First-principles data

| formula | space group | case | functional | remark | result |
|---|---|---|---|---|---|
| Si0.5Ge0.5(100)-(2×1) with the single dangling bond of every dimer atom passivated by H | - | band of the antisymmetric deformation of CH3 bonded to N (the higher in wavenumber of 2 such; 3 modes per cell) at the reacting site after the step Si-H* + Hf(NEtMe)4 → Si-Hf(NEtMe)3* + HNEtMe, 1.2 nm² surface cell | DFT-PBEsol | one random arrangement of the alloy; the product may have lower forms | intensity-weighted average harmonic wavenumber 1430 cm⁻¹ |
| HfO2-on-SiO2 dielectric stack on the (001) surface of silicon | - | Hf atom (bonded to 5 O at 1.96 to 2.18 Å; 0.7 Å into the amorphous SiO2 from the SiO2/HfO2 interface nearest the channel's upper face) in a stack | r2SCAN ΔSCF on HSE06 geometries | atoms' shifts narrowly missed their lab check; one small model of the interface; a final state kept from drawing electrons into an empty level; the frozen core made Hf's shifts 21% too large in test molecules; includes this model's interface dipole | Hf 4f binding energy shift relative to the average inside the amorphous HfO2 0.65 eV |
| zinc-blende GaSb | F-43m, No. 216 | antimony monovacancy (V_Sb), charge state +3, free-carrier scattering neglected | PBEsol (partly with r2SCAN force constants) + T-matrix and Boltzmann transport | the same calculation in r2SCAN missed its lab check on dopants that give free carriers; the defect's scattering is probably a little low; the host's gap nearly or wholly closes in this functional; a lower structure may have been missed; this charge state may not be the stable one | critical defect concentration for a 10% drop in κL at room temperature 1.3e+18 cm⁻³; critical defect concentration for a 50% drop in κL at room temperature 2.2e+19 cm⁻³ |
| W at a Σ = 5 (001) twist boundary in fcc Ir | - | substitutional at the most open Ir site, one solute per 0.74 nm² | DFT-r2SCAN | this method missed its lab check | ΔE_seg (bulk Ir substitutional reference, negative = exothermic segregation) 0.30 eV |
| monoclinic HfO2 | P2_1/c, No. 14 | Ba dopant on a Hf site paired with a Ti dopant on a Hf site, charge -3, spin 1/2, about C1 symmetry, nucleus: Hf with 7 O at 2.01 to 2.26 Å, 3.84 Å from the atom with the most spin | PBEsol on HSE06 geometries | hardly checked against measurements for such a metal; the isotropic part lacks core polarization | isotropic hyperfine coupling constant of ¹⁷⁷Hf 10.8 MHz; ¹⁷⁷Hf anisotropic hyperfine parameter b (A∥ = a + 2b) 0.51 MHz |
| monoclinic ZrO2 | P2_1/c, No. 14 | Al dopant on a Zr site paired with a missing O atom, charge 0, spin 1/2, on the O site with 3 Zr at a mean 2.09 Å, about C1 symmetry, nucleus: Zr with 6 O at 2.04 to 2.29 Å, 3.45 Å from the atom with the most spin | DFT-HSE06 | not checked against measurements | quadrupole interaction constant eQV_zz/h for zirconium-91 -51.4 MHz; EFG asymmetry parameter η 0.65 |
| aqueous-phase scission of the tantalum–oxygen bond in TaO(OH)2-OTaO(OH)2 (a molecular model for Ta2O5) by the HF2⁻ ion | - | explicit solvation by 6 further H2O, 1 mol dm⁻³ etchant, mechanism in which the metal first coordinates the new ligand | r2SCAN-D4/SMD//B3LYP-D4 | this method missed its lab check; includes the metal's uptake of water; the metal may hold too few waters; forms with a further bridge, which can be much lower, were left out | G(INT3) − G(separated reactants) at 25 °C with the bond intact and a new non-water group bound to the metal -128.1 kJ mol⁻¹; G_rel of the product complex (25 °C, reference: infinitely separated reactants) -133.1 kJ mol⁻¹ |
| beta-Ga2O3 | - | Al dopant on a Ga site paired with a Be dopant on a Ga site, charge -1, on the Ga site with 6 O at 1.94 to 2.07 Å and the Ga site with 4 O at 1.84 to 1.87 Å, atom: Al with 6 O at 1.87 to 1.99 Å, part of the defect | PBEsol ΔSCF on r2SCAN geometries | such values missed their lab check, which had only other elements | Al 2p core-level binding energy shift relative to substitutional Al on the Ga site in charge state 0 -0.39 eV |
| N on Si's site near the interface of pseudomorphic Si0.75Ge0.25 on Si(001) | - | d_int = 7.9 Å (in Si0.75Ge0.25, from interface #1) | TASK | one site in one model; shallow levels aren't counted | preferred charge state in the p-type limit (Fermi level at the Si0.75Ge0.25 VBM) 0.00 e; equilibrium charge state with EF at the conduction band edge of Si0.75Ge0.25 -1 e |
| alpha-quartz SiO2 | P3221 | C on O's site next to a vacancy of O, net spin 1 μB at charge +1 and 2 μB at charge 0 | DFT-HSE06 | the spin is unsure; a lower electronic state was found; such values missed their lab check | full width at half maximum of the emission band at 0 K for hole capture at charge 0 0.74 eV |
| 4H-SiC (space group P6₃mc) with 1.56% of the Si atoms replaced by Se (7.6×10²⁰ cm⁻³) | - | neutral dopants periodically arranged on quasi-cubic sites (4 C neighbors, symmetry 3m), undoped lattice constants from r2SCAN, SOC omitted | HSE06 on r2SCAN geometries | not checked against measurements; another form is close in energy, and other methods may prefer it | doped-to-undoped conduction band velocity ratio at the filling level for one electron per dopant, corrected for supercell band folding 0.85; retained spectral weight (unfolded conduction band, at the level for 1 electron/dopant) 81 %; Se-projected weight of the conduction band at the EF expected for one electron per dopant 13 %; CB weight on replaced host atom (undoped, at EF for n = N_dopant) 1.0 % |
| gaseous WI2 | - | name: tungsten diiodide | G0W0@ωB97X-D3(BJ)//ωB97X-D3(BJ) | not checked against measurements | binding energy of the occupied level numbered 13 from the HOMO, degenerate sets counted once 20.9 eV |